Computed values

FeZrLuGe₂ in C2/m; MACE-MPA-0 (machine-learned potential) (remark: without LO-TO splitting); top zone-centre optical mode 298 cm⁻¹
Nb4ZrC4 in I4/m; PET-MAD-S 1.6 (machine-learned potential) (remark: without LO-TO splitting); top zone-centre optical mode 620 cm⁻¹